First-principles data

a-Al₂O₃ (7.2 OH/nm²), I atom (no bond to the surface; accepting 3 H bonds from O) of reacted HI (split into I (with no bond to the surface) and H (on O)), at a coverage of 0.90/nm²
functional: HSE06 ΔSCF on r2SCAN+rVV10 geometries
remark: its lab check passed, but had no case like this; one small patch, and a learned potential made the glass; the surface is metastable, as it has a lower form; other products may be lower
I 3d5/2 core ionization energy (relative to the vacuum level of the surface with no adsorbate, calibrated using one experimental peak): 623.97 eV